Calculated properties

interstitial Tl in amorphous SiO2, charge q = +1, E_F − E_VBM = E_g/2, mean of the per-cell minimum-energy sites / DD-PBE0 on r2SCAN geometries (remark: not checked against measurements; a learned potential made the glass) / formation energy with μ_Tl set to the energy of an isolated Tl atom -2.53 eV
Cl segregated at the Σ9 (114)[1-10] symmetric tilt grain boundary in bcc Mo, one impurity atom per 0.84 nm² / PBEsol (remark: the same calculation in r2SCAN missed its lab check) / impurity segregation energy from substitutional solution in bulk molybdenum, energetically most favourable site (negative if bound) -2.32 eV
gaseous SeH(NHMe), name: hydrido(methylamido)selenium / binary-encounter-Bethe (BEB) theory on Hartree-Fock orbitals with an ωB97M-V threshold (remark: not checked against measurements) / Maxwellian EII rate coefficient at kT_e = 2 eV 3.9e-16 m³/s / Maxwellian EII rate coefficient at kT_e = 3 eV 2.7e-15 m³/s / Maxwellian EII rate coefficient at kT_e = 5 eV 1.5e-14 m³/s / Maxwellian EII rate coefficient at kT_e = 10 eV 7.3e-14 m³/s
Si0.5Ge0.5(100)-2×1 surface with one hydrogen atom bonded to each end of every dimer, reaction Si2H6 → SiH2(SiH3)* + H* (opening one of the surface's Si-Ge bonds), 1.22 nm² of surface per supercell / HSE06-D3(BJ)//r2SCAN+rVV10 (remark: not checked against measurements; one random arrangement of the alloy) / E(adsorbed products) − E(separated reactants) -0.55 eV
cobalt silicide (CoSi2) (Fm-3m), Ti interstitial migration / r2SCAN (remark: not checked against measurements) / barrier to long-range 3D migration 3.24 eV / solution energy at the highest saddle point, relative to bulk Ti 2.07 eV
amorphous In-Ga-Zn-O (In:Ga:Zn = 1:4:1), O atom (neighbours Ga at 1.98 Å (which has 5 O), In at 2.10 Å (5 O), Ga at 2.13 Å (4 O), In at 2.15 Å (6 O); 2.5 Å from the defect) at an O vacancy holding two H (charge +1; as H2; the missing O was bonded to 1 In and 2 Ga; nearest metals Ga at 2.1 Å, In at 2.5 Å, Ga at 2.6 Å, Ga at 2.9 Å and Ga at 3.4 Å) / LAK on r2SCAN geometries (remark: a learned potential made the glass; this form is never the stable one in HSE06) / s-orbital spin population in the atom's PAW sphere 0.003 electrons / p-projected spin density integrated over the atomic PAW sphere 0.032 electrons
tungsten silicide (W5Si3) (I4/mcm), C substituting for Si in an off-center position, Si-8h site / RPBE (remark: not checked against measurements) / E_f − E_f,min for C sites, W-rich limit bounded by zero native defect formation energy 0.00 eV / E_f − E_f,min for C sites, Si-rich limit bounded by zero native defect formation energy 0.54 eV / formation energy above that of the most favorable C site, for chemical potentials at the middle of their allowed range 0.00 eV
amorphous TiO2 with 4.1 OH per 100 Å² of surface, reaction Hf(MeCp)2Me(OMe) → Hf(MeCp)2(OMe)* + Me* (Hf(MeCp)2Me(OMe) = methoxo(methyl)bis(methylcyclopentadienyl)hafnium), 1.46 nm² of surface per supercell / rev-vdW-DF2//r2SCAN+rVV10 (remark: not checked against measurements; one patch of a glass that a learned potential made) / energy of the adsorbed products relative to the separated reactants, with surface annealing -1.20 eV
gaseous GeFI2, name: fluorodiiodogermyl radical / binary-encounter-Bethe (BEB) theory on Hartree-Fock orbitals with an ωB97M-V threshold (remark: not checked against measurements) / maximum total ionisation cross section by electron impact 13.6 Å² / electron impact energy at maximum σ_ion 60 eV
an O vacancy near the interface of amorphous ZrO2 on amorphous Al2O3, 5.2 Å into the amorphous Al2O3 from interface 1, total charge +1, reaction: H in the O vacancy → the vacancy + H on a nearby anion / r2SCAN + transition-state theory with a kT/h prefactor (remark: one path at one site in one model; not checked against measurements) / log10 of the zero-point-energy-corrected forward reaction frequency in Hz (s⁻¹) at 125 °C -5.2 / log10 of the zero-point-energy-corrected forward reaction frequency in Hz (s⁻¹) at 400 °C 2.4 / log10 k_−1 (k_−1 in s⁻¹, reverse step, ZPE-corrected) at 125 °C 3.9 / log10 k_−1 (k_−1 in s⁻¹, reverse step, ZPE-corrected) at 400 °C 7.8
amorphous InZnO_x (In/Zn = 2/1), In atom (neighbours O at 2.12, 2.14, 2.15, 2.32, 2.40 and 2.45 Å; nearest metal Zn at 2.94 Å; 4.39 Å from the defect) at an O vacancy (charge +1; the missing O was bonded to 3 In; nearest metals In at 2.0 Å, In at 2.1 Å, In at 2.9 Å, In at 3.2 Å and In at 3.7 Å) / r2SCAN (remark: a learned potential made the glass; it may ionize in a larger cell; this form is never the stable one in HSE06) / s-orbital spin population in the atom's PAW sphere 0.005 electrons / p-projected spin density integrated over the atomic PAW sphere 0.001 electrons / net spin of d character in the atom's projector augmented-wave sphere 0.000 electrons
anatase TiO2 with 3 Te for Ti in 8 formula units, one quasi-random cell, stress-free, space group P1, the ideal anatase cell's axes a ≤ b / r2SCAN+rVV10 (remark: not checked against measurements; the anatase cell is partly reconstructed; the cell is polar, so this may be a frozen ferroelectric's response; includes local shifts around the defects) / point-charge polarization with formal ionic charges 12.0 μC/cm2
reaction Ir(acac)* + H* → Ir* + Hacac* on Ir(211), Hacac: acetylacetone (enol), acac: acetylacetonate / harmonic transition-state theory on rev-vdW-DF2 (remark: this method missed its lab check on barriers; a much lower path may exist; DFT didn't follow the whole path) / log10 of the forward rate constant in s⁻¹ at 200 °C, per site at unit coverages 0.5 / log10 of the forward rate constant in s⁻¹ at 300 °C, per site at unit coverages 2.7 / log10 of the forward rate constant in s⁻¹ at 400 °C, per site at unit coverages 4.3 / base-10 logarithm of the per-site reverse rate constant in s⁻¹ at 300 °C and unit coverages 7.8
oxidative addition IrCl(CO)2(g) + SiH4(g) → IrH(SiH3)Cl(CO)2(g) / PW6B95-D3(BJ)//ωB97X-D3(BJ) (remark: the same calculation in ωB97M-V missed its lab check on transition metals' reaction enthalpies) / enthalpy change of the reaction at 298 K -103.4 kJ mol⁻¹
dissociation of adsorbed N2H4 into adsorbed NH2NH and H on Rh(211) / rev-vdW-DF2 / N-H bond length in the transition state (breaking bond) 1.61 Å / abs(ν_imag) at the TS, rigid slab 842 cm-1 / Q_ads^TS (Bader, net) -0.03 e / zero-point vibrational energy correction to the forward reaction barrier -0.25 eV
2H-MoTe2, point defect Si_Mo / r2SCAN+rVV10 (remark: this charge state isn't settled) / nearest-neighbor Si-Te distance (charge state +1) 2.61 Å / Si dopant offset from the lattice site at q = +1 1.16 Å
asymmetric 45.0° grain boundary (4 -4 1)/(-1 -14 10) (Σ99) in CsCl-type NiAl / r2SCAN / distance from the center of the largest interstitial hole to the nearest nucleus 2.14 Å
Ti (P6_3/mmc), point defect Co_Ti / r2SCAN / μ(Co) 1.54 μ_B / Ω_rel -6.6 Å³ / shortest Co-Ti interatomic distance 2.61 Å
W-substituted R3m InGaZnO4 (In-site fraction 6.25%, dopant density 7.7×10²⁰ cm⁻³), crystal with Ga and Zn in separate layers, periodic array of neutral dopants, at the undoped r2SCAN lattice, site symmetry 3m, no spin-orbit coupling / r2SCAN (remark: not checked against measurements; dopant states pin the Fermi level, so the carrier count is an estimate) / ΔE_V on doping (host-core aligned) 0.000 eV / Bloch character retained by the valence band edge 99 % / VBM weight on W 0.0 % / VBM exchange splitting ΔE_ex (minority − majority) 0.001 eV / CBM shift upon doping, with host-core alignment 0.008 eV / unfolded weight at the conduction band edge E_c 91 %
amorphous HfO2 between Ru(0001) electrodes, Hf atom (bonded to 6 O at 2.01 to 2.36 Å and 1 Ru at 2.86 Å; 2.7 Å into the amorphous HfO2 from the electrode's outer plane) in a stack / r2SCAN ΔSCF (remark: atoms' shifts narrowly missed their lab check; one small model of the interface; the stack has a lower, rebuilt form; the shift's zero is unsure by a few tenths of an eV; the frozen core made Hf's shifts 21% too large in test molecules) / Hf 4f core-electron binding energy shift (ΔCEBE), zeroed at the mean for amorphous HfO2 lying 3 to 5.5 Å from the metal -0.40 eV
gaseous ZrCl2(OMe), name: dichloro(methoxo)zirconium / ωB97M-V without VV10//ωB97X-D3(BJ) / net dipole moment 3.40 D
amorphous In-Ga-Zn-O (In:Ga:Zn = 2:1:2), O atom (bonded to 2 In, 1 Ga and 1 Zn; 3.30 Å from the defect) at interstitial H (charge -1; as a hydroxyl; nearest metals Ga at 2.3 Å, In at 2.4 Å, In at 2.6 Å, Zn at 2.7 Å and In at 2.9 Å) / HSE06 on r2SCAN geometries (remark: such values missed their lab check; a learned potential made the glass; metals trap two of the electrons, and in HSE06 such forms are almost never as stable as charge +1) / oxygen-17 quadrupolar coupling C_Q -2.02 MHz
amorphous In-Ga-Zn-O (In:Ga:Zn = 3:1:2), O atom (bonded to 3 In and 1 Zn at 1.93 to 2.30 Å), quenched, defect-free, sample ID 1 / r2SCAN with semicore states (remark: such values missed their lab check; a learned potential made the glass; the sign means little, as η is near 1) / oxygen-17 quadrupolar coupling C_Q 1.99 MHz
Me-amd-covered Ru(10-15), 1.69 nm² cell, Me-amd: N,N'-dimethylacetamidinate / RPBE//rev-vdW-DF2 (remark: not checked against measurements) / average formation energy ΔE_form per adsorbed species at 0.6 adsorbates/nm², with gaseous CH4, NH3 and H2 as references 4.01 eV / average formation energy ΔE_form per adsorbed species at 1.2 adsorbates/nm², with gaseous CH4, NH3 and H2 as references 4.22 eV / average formation energy ΔE_form per adsorbed species at 1.8 adsorbates/nm², with gaseous CH4, NH3 and H2 as references 4.40 eV / average formation energy ΔE_form per adsorbed species at 2.4 adsorbates/nm², with gaseous CH4, NH3 and H2 as references 4.45 eV / average formation energy ΔE_form per adsorbed species at 3.0 adsorbates/nm², with gaseous CH4, NH3 and H2 as references 4.81 eV / average formation energy ΔE_form per adsorbed species at 3.5 adsorbates/nm², with gaseous CH4, NH3 and H2 as references 5.29 eV
wurtzite AlN with Sb on 4.17% of the cation sites, stress-free, one quasi-random Al46Sb2N48 cell / r2SCAN+rVV10 / clamped static relative permittivity perpendicular to the c axis 8.45 / κ_33 (static, fixed strain) 10.95
magnesium oxide (MgO), point defect P_O, total magnetic moment 2 μB for q = +1 and 1 μB for q = 0 / DD-r2SCAN (remark: the carrier changes its orbital on the way; from an extrapolated curve; such barriers missed their lab check, and real ones can be far lower) / height of the crossing point above the initial-state minimum in the configuration coordinate diagram, hole capture at q = 0 0.99 eV
bare TiN(100) surface, reaction Hacac → C5H7O2* + H* (by C-H scission, with the H going to the surface's N; Hacac = acetylacetone (enol)), 1.16 nm² of surface per supercell / RPBE//r2SCAN+rVV10 (remark: r2SCAN+rVV10 missed its lab check on barriers) / activation barrier from the adsorbed state 1.36 eV / apparent activation energy relative to the separated reactants 1.26 eV
F⁻ attack on Si(SiH3)2(OH)–H (molecular model of silicon) in water with rupture of the Si–H bond, 3 additional explicit water molecules, 1 M etchant, associative mechanism / ωB97M-V/C-PCM//B3LYP-D4 (remark: this method missed its lab check) / Gibbs free energy barrier at 25 °C (largest rise from the reactants or any preceding minimum) 74.8 kJ mol⁻¹ / log10 of the Eyring rate constant per bond (s⁻¹) at 25 °C and 1 M etchant -0.3
BO/NbSi2(10-12) (Si-terminated) / rev-vdW-DF2 (remark: this method missed its lab check) / formation energy relative to BH3(g), H2O(g) and H2(g) -1.96 eV
non-crystalline Nb2O5, reaction Nb-O + H2O → Nb-OH + H-O of one molecule with one Nb-O bond, attack on the Nb of one NbO5 unit, at a 1.86 Å bond selected for a low-lying TS and product, leaving O shared by 2 Nb at an angle of 110° / transition-state theory on r2SCAN+rVV10 (remark: not checked against measurements; a learned potential made the glass; other bonds change too; the search is unsure in glasses with a metal; the attacked bond doesn't fully break; counted from a lower form of the glass; no tunnelling or back reaction) / log10 of the reaction rate per bond in s⁻¹ at 400 °C, in equilibrium with the gas at 1 bar 7.6 / log10 of the reaction rate per bond in s⁻¹ at 900 °C, in equilibrium with the gas at 1 bar 6.5
gas-phase silyl group transfer between Al(CH3)2Cl and SiH2Cl2 producing Al(SiHCl2)(CH3)2 and HCl / PBE0-D3(BJ)//ωB97X-D3(BJ) (remark: not checked against measurements) / enthalpy change of the reaction at 298 K 155.5 kJ mol⁻¹
InGaZnO4 in a low-density amorphous state at 4.75 g/cm³, In atom (bonded to 5 O; 3.34 Å from the defect) at an O vacancy holding two H (charge 0; as two H on metals; the missing O was bonded to 2 In and 1 Ga; nearest metals Ga at 1.9 Å, In at 2.3 Å, In at 2.3 Å, In at 3.5 Å and Zn at 4.0 Å) / LAK on r2SCAN geometries (remark: such values missed their lab check, which had only other elements; a learned potential made the glass) / ¹¹⁵In NMR quadrupolar coupling parameter C_Q 356 MHz